Formula  Symmetry  Case  Functional  Result
CuNiS2  Cmc21  (010) surface, ending in S over Ni  DFT (r2SCAN)  perpendicular relaxation of the outermost sulfur atoms away from the slab's central plane -0.06 Å
Pt2SnS6  C2/m  interstitial H, in the growth that favours it most  r2SCAN+rVV10 with HSE06 band edges  formation energy with the Fermi level at midgap 1.15 eV